Calculated properties

According to rev-vdW-DF2//r²SCAN+rVV10, AlMe2Cl adsorbed on α-cristobalite SiO2(101) with 4.9 OCH3 per nm² (associative (non-dissociative) adsorption at 0.61 nm⁻²) (remark: not checked against measurements; distant slab atoms move, so it may depend on the cell's size; counts from the monomer, though the vapour can be largely dimers; at best metastable, as a reacted form is lower in r2SCAN+rVV10) has an adsorption energy (negative if bound) of -1.00 eV. At the ωB97M-V//r²SCAN+rVV10 level, atomic F adsorbed on amorphous Al2O3 with 7.2 OH per nm² (coverage 0.90 per nm²) (remark: not checked against measurements; one small patch, and a learned potential made the glass; the surface is metastable, as it has a lower form; a bond of the surface opens) shows an adsorption energy (negative if bound) of -2.16 eV and an adsorption energy (against half a free F2 molecule) of -1.34 eV.